Computed values

the decomposition of surface-bound CH3NH2 to surface-bound CH2NH2 and hydrogen adatom on Ru(10-11) was studied in optB88-vdW//rev-vdW-DF2 (remark: the same calculation in rev-vdW-DF2 missed its lab check), where its forward activation barrier from the adsorbed reactant equals 0.68 eV and its ETS relative to the gas-phase reactant equals -0.76 eV.
Within detailed balance with unit sticking on rev-vdW-DF2, Si-terminated hexagonal MoSi2(10-11) with adsorbed (CH3)3CNH2 (remark: this method missed its lab check on binding energies) is found to have a log10(k_des/s⁻¹) at 200 °C of 5.4, a log10(k_des/s⁻¹) at 300 °C of 7.5 and a log10(k_des/s⁻¹) at 400 °C of 8.9.